Calculated properties

Crystal	Space group	Case	Functional	Remark	Result
monoclinic ZrO2	P21/c	F on O's site next to N on O's site, charge 0, on the O site with 3 Zr at 2.05 to 2.16 Å and the O site with 4 Zr at 2.15 to 2.27 Å	r²SCAN	such values missed their lab check	initial-state chemical shift of the oxygen 1s binding energy for one atom 4.0 Å from the centre of the defect, referenced to the perfect lattice 0.07 eV; initial-state chemical shift of the oxygen 1s binding energy for one atom 4.8 Å from the centre of the defect, referenced to the perfect lattice -0.16 eV; initial-state chemical shift of the oxygen 1s binding energy for one atom 5.1 Å from the centre of the defect, referenced to the perfect lattice 0.18 eV; initial-state chemical shift of the oxygen 1s binding energy for one atom 5.2 Å from the centre of the defect, referenced to the perfect lattice 0.14 eV
diamond cubic Si	Fd-3m	Bi on Si's site next to interstitial Si, charge +1, atom: Si with 6 Si at 2.44 to 3.01 Å and 1 Bi at 2.62 Å, part of the defect	PBEsol ΔSCF on r2SCAN geometries	such values missed their lab check; one k-point can split like atoms by about 0.3 eV; the frozen core may make Si's shifts 10 to 20% too large	Si 2p core-electron binding energy shift (ΔCEBE) relative to the pristine lattice 0.67 eV
a free-standing (001) film of 6 cation layers cut from polar orthorhombic (Pca21) HfO2	-	polar axis c, with 1 HF taken up on each face per 26 Å² cell, faces named by its polarization as cut	LDA on r2SCAN+rVV10 geometries	not checked against measurements; the film left that phase as it relaxed, and what it became depends on the search	surface excess energy per unit area relative to the parent crystal and gaseous HF at 0 K, averaged over both sides 0.293 J/m2; energy with respect to the bulk monoclinic (P21/c) phase and isolated HF at 0 K 128.4 meV per cation
quartz (SiO2)	P3221	defect pair of the O self-interstitial and the O self-interstitial, charge -2, C1 symmetry	RPBE at r2SCAN's lattice	further local modes may be missing	length of the defect's O-O bond 1.488 angstrom
short-circuited Ru(0001)/wurtzite AlN(0001)/Ru(0001) capacitor	-	12 cation planes thick, hcp Ru strained to fit the film, abrupt single-domain model	r2SCAN+rVV10	not checked against measurements	principal strain ε_min of the electrode constrained to the film lattice (negative if compressive) -0.5 %; upper principal value of the electrode's lattice-mismatch strain when fitted to the film (positive if stretched) -0.5 %
an O vacancy holding one H in amorphous InGaZnO4 of low density (5.53 g/cm³)	-	charge +1, with H bonded to Ga at 1.58 Å, In at 2.35 Å, and 2.51 Å from the nearest O	r²SCAN	a learned potential made the glass; this method's wavenumbers just missed their lab check	top harmonic frequency among the H vibrations 1828 cm^-1; Bader charge of H -0.43 e
PF3 adsorbed on the Mo(110) surface precovered with 4.6 × 10^14 N atoms/cm²	-	1.75 nm² cell	RPBE//rev-vdW-DF2	the same calculation in rev-vdW-DF2 missed its lab check on clean surfaces; the search may have missed a lower arrangement of the layer	ΔE_ads (negative for stable adsorption) -1.04 eV
reaction Ru(PhEt)(chd)(g) + 5 CH3CH(CH3)OH(g) → Ru(s) + 5 CH3C(CH3)O(g) + 7 C2H4(g)	-	PhEt: ethylbenzene, chd: 1,3-cyclohexadiene	CCSD(T) with measured sublimation enthalpies	-	reaction enthalpy ΔH at T = 298 K 4.85 eV
OH-terminated amorphous Al2O3 (7.2 OH nm⁻²)	-	reaction [C2H3O2]* + WCl5 → Cl* + [C2H3O2]WCl4* at a full inhibitor layer of acetic acid (bound by AcOH + OH* → C2H3O2* + H2O; 5.4 per nm²), 1.11 nm² cell	optB88-vdW//r2SCAN+rVV10	not checked against measurements; one patch of a glass that a learned potential made; other bonds change too; the reference layer relaxed to a lower form; the slab has a lower form	ΔEr for forming the adsorbed products from the non-interacting reactants -0.43 eV
GaN	P63mc	ordered alloy with Al substituting for 1 of 4 Ga atoms, wurtzite structure, neutral Ga3AlN4 cell of symmetry P3m1, Al fills whole (0001) planes, in tension along [0001], other stresses relaxed	r²SCAN	-	transverse strain ε⊥ orthogonal to [2-1-10] and the load under an applied tensile strain of 1% -0.2 %; transverse strain ε⊥ orthogonal to [2-1-10] and the load under an applied tensile strain of 2.5% -0.4 %; transverse strain ε⊥ orthogonal to [2-1-10] and the load under an applied tensile strain of 5% -0.8 %; transverse strain ε⊥ orthogonal to [2-1-10] and the load under an applied tensile strain of 7.5% -1.0 %; transverse strain ε⊥ orthogonal to [2-1-10] and the load under an applied tensile strain of 10% -1.2 %; transverse strain ε⊥ orthogonal to [2-1-10] and the load under an applied tensile strain of 12.5% -1.3 %
Al(CH3)3* + CuCl* → Al(CH3)3Cl* + Cu* on θ-CuAl2(001) (Al termination)	-	-	harmonic transition-state theory on rev-vdW-DF2	this method missed its lab check on barriers; the surface itself rearranges	log10(k_rev/s⁻¹) at 300 °C, per site at unit coverages 10.2
wurtzite ZnO	P63mc	defect pair of Ga on the Zn site and a vacancy on the Zn sublattice, charge 0, spin 1/2, about C1 symmetry, nucleus: O with 4 Zn at 1.96 to 1.99 Å, 3.01 Å from the atom with the most spin, the lower in isotropic coupling's size of 2 such	r2SCAN on HSE06 geometries	in a test radical the isotropic part was over 25% off the all-electron value	isotropic hyperfine interaction with the oxygen-17 nucleus -4.49 MHz; ¹⁷O dipolar hyperfine coupling T (A∥ = a_iso + 2T) -7.16 MHz
TiSi2	Fddd	Si diffusion via vacancies, self-diffusion, axes a < b < c	PBEsol on r2SCAN geometries	not checked against measurements; activation energies built on it missed their lab check	activation energy for migration within the (001) plane 0.52 eV; upper bound on the migration barrier for three-dimensional diffusion 0.75 eV
amorphous Ga-Zn oxide (Ga:Zn = 1:1)	-	Zn atom (neighbours O at 1.98, 1.99, 2.02 and 2.09 Å; nearest metal Ga at 2.98 Å; 4.38 Å from the defect) at an O vacancy (charge +1; the missing O was bonded to 4 Zn; nearest metals Zn at 1.9 Å, Zn at 1.9 Å, Zn at 2.1 Å, Zn at 2.8 Å and Ga at 3.3 Å)	LAK on r2SCAN geometries	not checked against measurements; a learned potential made the glass; the isotropic part lacks core polarization; this form is never the stable one in HSE06	a_iso(⁶⁷Zn) 12.9 MHz; ⁶⁷Zn hyperfine coupling Axx (smallest-magnitude principal value) 12.3 MHz; intermediate-magnitude ⁶⁷Zn A-tensor principal component 12.7 MHz; largest-magnitude principal value of the ⁶⁷Zn hyperfine tensor 13.8 MHz
clean Pt(111)	-	one impact of a neutral 4 eV Xe atom, incident at 45° from the normal, on a line that passes 1.69 Å from Pt at the top and 0.41 Å from Pt at the top, slab at 0 K	r2SCAN molecular dynamics	one trajectory, not a mean	maximum penetration depth of Xe below the topmost surface atom (negative if above it) -2.15 angstrom; closest approach d_min of the incident particle to any Pt atom 2.29 angstrom; largest kinetic energy acquired by a recoiling Pt atom of the target 0.58 eV
reaction Ti(C6H6)* → Ti(cyclo[CCHCHCHCHCH])* + H* on Al-terminated Al3Ti(110)	-	-	rev-vdW-DF2	this method puts whole depositions too far uphill	reaction energy at infinite separation of the adsorbed species 0.76 eV
gas-phase dissociation 1,3-C4F6⁻ → C2F3⁻ + C2F3	-	parent molecule: hexafluoro-1,3-butadiene	ωB97M-V//ωB97X-D3(BJ)	not checked against measurements	dissociation energy at 0 K 3.37 eV
loss of one B atom from adsorbed BNB to the Ir(111) surface, leaving BN* and B*	-	-	RPBE//rev-vdW-DF2	not checked against measurements	reaction energy at infinite separation of the adsorbed species 1.03 eV
wurtzite AlN	-	Hf on the Al site, in its lowest form at each charge	HSE06	not checked against measurements	CTL (+1/0) referenced to the valence band edge, cell volume changed hydrostatically by -1.5% 4.958 eV; CTL (+1/0) referenced to the valence band edge, cell volume changed hydrostatically by +1.5% 4.894 eV; (+1/0) charge transition level above the VBM at -2% biaxial strain in the (001) plane 5.087 eV; (+1/0) charge transition level above the VBM at +2% biaxial strain in the (001) plane 4.739 eV; ε(+1/0) − E_VBM for the lowest-energy orientation under [100] uniaxial stress at -1% strain 4.953 eV; ε(+1/0) − E_VBM for the lowest-energy orientation under [100] uniaxial stress at +1% strain 4.888 eV
aqueous oxidation of the Si-Si bond of SiF-Si under the dimer of a nine-atom cage cut from Si(100) and capped with H (a cluster model of silicon) by peracetic acid	-	3 further explicit waters, etchant at 1 mol/L, multistep oxidation	r2SCAN-D4/SMD//B3LYP-D4	this method missed its lab check	ΔG‡(25 °C, largest rise from reactants or any earlier minimum) 58.6 kJ/mol; log10(k_Eyring/s⁻¹) per bond at 25 °C with 1 mol/L etchant 2.5
H2O/2OH defect from one additional water molecule in amorphous In-Ga-Zn-O (cation composition 1:4:1)	-	at a site beside a void where it rests at charge 0 as a whole molecule, with O bonded to In at 2.31 Å	r²SCAN	a learned potential made the glass; not checked against measurements, and a related check on crystals missed; one site in one model	energy of the dissociated state (two OH groups) relative to the molecular state 0.06 eV
Si–C scission (cluster: Si(OH)2F-CH3, model for: low-k OSG, etchant: aq. OH⁻)	-	3 further explicit waters, etchant at 1 mol/L, associative path	ωB97M-V/SMD//B3LYP-D4	this method missed its lab check; the change with temperature is unreliable	ΔG‡(80 °C, largest rise from reactants or any earlier minimum) 136.2 kJ/mol; log10(k_Eyring/s⁻¹) per bond at 80 °C with 1 mol/L etchant -7.3
Pca2_1 ZrO2:(Gd,Ti) with 6.25% Gd and 3.12% Ti on the cation sublattice and 1.56% charge-compensating V_O on the O sublattice	-	stress-free, one quasi-random Zr29Gd2TiO63 cell, single domain, axis 1 the long one and 3 along the polarization as counted from fluorite	r²SCAN	not checked against measurements; uncertain, as one strain is very soft	d33 -2.2 pm/V; d31 -9.9 pm/V; d32 -3.5 pm/V; d15 -7.1 pm/V; d24 9.3 pm/V
rutile TiO2	P42/mnm	interstitial H next to interstitial H, charge 0, spin 1, about C1 symmetry, nucleus: O with 3 Ti at 1.87 to 2.03 Å, 5.85 Å from the atom with the most spin	DD-PBE0 on HSE06 geometries	-	isotropic hyperfine interaction with the oxygen-17 nucleus 2.67 MHz; ¹⁷O dipolar hyperfine coupling T (A∥ = a_iso + 2T) -1.27 MHz; ∫(ρ↑ − ρ↓) dV over the atom's Voronoi cell 0.013 electrons
adsorption system AlH3(N(CH3)3) on cobalt (0001)	-	-	RPBE//rev-vdW-DF2	the same calculation in rev-vdW-DF2 missed its lab check	ΔE_ads (negative for stable adsorption) -1.69 eV; ΔEf [Al(s), CH4(g), NH3(g), H2(g) reference] 1.68 eV
the aqueous equilibrium C2HF3O2 ⇌ C2F3O2⁻ + H⁺	-	ligand, in any protonation state: trifluoroacetate	r2SCAN-D4/SMD//B3LYP-D4 with 12 explicit outer waters	the method's mean absolute error on like measurements is 2.0 log units; a species often fell apart among outer waters	acid dissociation constant (pKa) at 25 °C -1.1
gas-phase dissociative ionization e⁻ + PCl2(OiPr) → PCl2⁺ + OiPr + 2 e⁻	-	-	PBE0-D3(BJ)//ωB97X-D3(BJ)	not checked against measurements	thermodynamic threshold energy at 0 K 12.32 eV
a shorted capacitor of polar (Pca21) Hf0.5Zr0.5O2 (001) between Mo(110) electrodes	-	8 cation planes thick, ordered alloy, bcc Mo strained to fit the film, abrupt single-domain model, polarization counted from cubic fluorite, with 1/2 O removed for each outermost cation at its top interface, polarized away from the top interface, planes counted from the interface that the polarization points away from	r2SCAN+rVV10	not checked against measurements	average Bader charge of the cations in cation plane 1 2.28 e; average Bader charge of the cations in cation plane 2 2.67 e; average Bader charge of the cations in cation plane 3 2.67 e; average Bader charge of the cations in cation plane 4 2.67 e; average Bader charge of the cations in cation plane 5 2.67 e; average Bader charge of the cations in cation plane 6 2.67 e
heavily doped β-Ga2O3 (C2/m) in which Ta occupies 2.5% of the Ga positions (N_Ta = 9.5×10²⁰ cm⁻³)	-	periodic array of neutral dopants, site beside 6 O, at the undoped r2SCAN lattice, no spin-orbit coupling	r²SCAN	not checked against measurements	Ω_cell × rms electron–dopant matrix element Mkk′ for k and k′ 0.67 Å⁻¹ apart at 1.19 eV from the band edge 14 eV Å³
freestanding (-111)-oriented monoclinic Hf0.5Zr0.5O2 (P21/c) thin film with a thickness of 10 cation layers	-	Hf and Zr in alternate planes, bare	r2SCAN+rVV10	not checked against measurements; the k-mesh can miss a band edge	electron affinity from the bulk band edge for the surface with the higher vacuum level 2.98 eV; bulk-referenced electron affinity (lower-vacuum-level side) 2.93 eV
intact O2 molecule in the interstitial space of amorphous In–Ga–Zn oxide (In/Ga/Zn = 3/2/1)	-	at a site beside a void where it rests at charge 0 as a triplet O2 molecule, with O bonded to no metal, and O bonded to In at 2.58 Å, Fermi level at the conduction band minimum, against O2 gas	HSE06	a learned potential made the glass; not checked against measurements, and a related check on crystals missed; without dispersion; one site in one model	formation energy of the defect in the 0 charge state 1.20 eV; formation energy of the defect in the -1 charge state 0.55 eV; formation energy of the defect in the -2 charge state 0.26 eV
clean W(110)	-	(cyclopentadienyl)tris(dimethylamido)hafnium adsorbed on a full inhibitor layer of benzaldehyde (bound by benzaldehyde → C7H5O* + ½ H2; 2.0 per nm²), less one molecule per cell,, 1.48 nm² cell	transition-state theory on optB88-vdW//r2SCAN+rVV10	not checked against measurements; with estimated vibrations	Arrhenius activation energy of molecular desorption at 250 °C 2.05 eV; log10 of the rate constant for non-dissociative desorption in s⁻¹ at 150 °C -0.4; log10 of the rate constant for non-dissociative desorption in s⁻¹ at 250 °C 4.3; log10 of the rate constant for non-dissociative desorption in s⁻¹ at 350 °C 7.4